Within PBEsol on rescaled r2SCAN geometries, an excess bromine atom in a-Ru50Ta50 (in one cell, at the highest saddle of the easiest endless path, with nearby atoms Ru 2.43, Ta 2.49, Ta 2.50, Ru 2.53, Ta 2.62, Ru 2.70, Ru 2.76 Å away, without zero-point energy) (remark: not checked against measurements; for H in metallic glasses such barriers are mostly above the measured ones; a learned potential made the glass) is found to have an activation energy of permeation (per atom, from Br2 gas) of 3.77 eV.
Within LAK on r2SCAN geometries, a Ga atom (neighbours O at 1.85, 1.88, 1.98 and 2.16 Å; H at 1.62 Å; nearest metal Ga at 2.83 Å; 1.62 Å from the defect) at an O vacancy holding one H (charge 0; as H on metal; the missing O was bonded to 3 Ga and 1 Zn; nearest metals Ga at 1.6 Å, Ga at 1.9 Å, Ga at 2.0 Å, Zn at 2.6 Å and Ga at 3.5 Å) in Ga-Zn-O in the amorphous phase (Ga:Zn at. ratio 5:1) (remark: not checked against measurements; a learned potential made the glass; the isotropic part lacks core polarization; this form is never the stable one in HSE06) is found to have an isotropic ⁶⁹Ga hyperfine coupling of 411 MHz, a principal ⁶⁹Ga hyperfine value (smallest in size) of 391 MHz, a principal ⁶⁹Ga hyperfine value (middle in size) of 391 MHz and a principal ⁶⁹Ga hyperfine value (largest in size) of 451 MHz.
the transition state in the aqueous oxidation of the Si-Si bond of SiH2F-SiH3 (a cluster model of silicon) by H2O2 with HCl (3 further explicit waters, etchant at 1 mol/L, its parts already together, one-step oxidation; at this point: 3 Si-O bonds form, Si-Si breaks, O-O breaks and 2 H transfers) was studied in B3LYP-D4/C-PCM, where its Si-Si distance (bond to the leaving group) equals 2.431 Å and its magnitude of the imaginary frequency equals 470 cm-1.
The reaction Al(CH3COO)2* + F* → Al vacancy + AlF(CH3COO)2(g) at a top Al atom (originally bonded to 3 F and 3 O) on fluorinated alpha-Al2O3(0001), 10.2 F/nm² (in a rebuilt form of the surface, 1.37 nm² cell) was studied in ωB97M-V//r2SCAN+rVV10 (remark: not checked against measurements; the surface has many rebuilt forms, and lower ones may exist), where its desorption energy of the etch product equals 6.23 eV.
Within r2SCAN, a substitutional Cl impurity at the Te site neighboring interstitial H (Cl_Te–H_i) in zinc telluride ZnTe in #216 (in its lowest form at each charge) (remark: the pair may not be bound; not checked against measurements) is found to have a relaxation volume (charge +2, Fermi level at the valence band top) of 26.6 Å³, a relaxation volume (charge +2, Fermi level at the conduction band bottom) of 59.0 Å³, a slope of the formation energy with tensile biaxial strain in the (001) plane (charge +2, Fermi level at the valence band top, minimum over orientations) of -76 meV/%, a slope of the formation energy with tensile biaxial strain in the (001) plane (charge +2, Fermi level at the valence band top, maximum over orientations) of -74 meV/%, a slope of the formation energy with tensile strain under uniaxial stress along [110] (charge +2, Fermi level at the valence band top, minimum over orientations) of -45 meV/% and a slope of the formation energy with tensile strain under uniaxial stress along [110] (charge +2, Fermi level at the valence band top, maximum over orientations) of -31 meV/%.
Within rev-vdW-DF2 with HSE06 band edges, a substitutional N impurity at the Te site (N_Te) in BiSbTe3 in #10 (an ordered alloy, on the 2n site with 1 Sb + 2 Bi neighbours at a mean 3.04 Å, with the pure elements as reservoirs) (remark: an unsure finite-size correction; not checked against measurements) is found to have a formation energy with Fermi level in mid gap of 2.19 eV and a most stable charge with Fermi level in mid gap of -1 e.
Within r2SCAN ΔSCF, a substitutional P impurity at the Si site neighboring a substitutional Y impurity at the Hf site (P_Si–Y_Hf) in zircon-type HfSiO4 (charge 0, atom: Y with 8 O at 2.22 to 2.43 Å, part of the defect) (remark: such values missed their lab check, which had only other elements) is found to have a core-level Y 3d binding-energy shift (relative to Y on Hf's site at charge -1) of 0.48 eV, an initial-state part of the Y 3d shift (relative to Y on Hf's site at charge -1) of 0.47 eV and a final-state (screening) part of the Y 3d shift (relative to Y on Hf's site at charge -1) of 0.01 eV.
one excess La atom in hydrogenated a-SiCN at 21 at.% H (mean over cells' lowest sites) was studied in HSE06 on r2SCAN geometries (remark: not checked against measurements; the glass is a bond-switching model; the guest binds to a flaw of the glass in some cells), where its transition level above valence band (+3/+1) equals 0.46 eV and its transition level above valence band (+1/0) equals 2.96 eV.
Within optB88-vdW//rev-vdW-DF2, the reaction RhCp(CO)2* + O* → Rh(CO)2* + cyclo[CH(O)CHCHCHCH]* on Rh(211) (remark: this method puts whole depositions too far uphill; a bond is so stretched that an adsorbate may be little more than its pieces) is found to have a reaction energy (each species adsorbed separately) of 0.71 eV.
Within PBE0-D3(BJ)/SMD//B3LYP-D4, Si–Si bond cleavage in the silicon cluster model Si(SiH3)3-SiH3 by OH⁻ in the presence of N(CH3)4⁺ in aqueous solution (3 further explicit waters, etchant at 1 mol/L, its parts already together, associative path) (remark: this method missed its lab check; the change with temperature is unreliable) is found to have a log10 of the Eyring rate per bond in s⁻¹ (80 °C, 1 mol/L of preassociated etchant) of 1.9.
Within r2SCAN, an O atom (bonded to 3 In and 1 Zn; 3.11 Å from the defect) at an O vacancy (charge +2; the missing O was bonded to 2 In and 1 Ga; nearest metals Ga at 1.8 Å, In at 2.0 Å, In at 2.5 Å, In at 3.4 Å and Zn at 3.5 Å) in amorphous InGaZnO_x (In/Ga/Zn molar ratio 3/1/1) (remark: such values missed their lab check; a learned potential made the glass; includes a lasting rearrangement of the glass) is found to have a quadrupole coupling C_Q of ¹⁷O of 2.01 MHz and a field-gradient asymmetry η of 0.55.
Within r2SCAN ΔSCF on r2SCAN+rVV10 geometries, a surface Hf atom (bonded to 7 O, and to S of the adsorbate; 1.5 Å below the adsorbate-free surface's top heavy atom) beside reacted MeSH (split into CH3S (on Hf) and H (on O)) on HfO2(-111) (monoclinic, clean surface) (coverage 0.76 per nm²) (remark: its lab check passed, but had no case like this; other products may be lower; less sure for a transition metal in a compound) is found to have a core-level Hf 4f7/2 binding-energy shift (relative to the substrate's own line) of 0.09 eV, an initial-state part of the Hf 4f7/2 shift (relative to the substrate's own line) of 0.08 eV and a final-state (screening) part of the Hf 4f7/2 shift (relative to the substrate's own line) of 0.01 eV.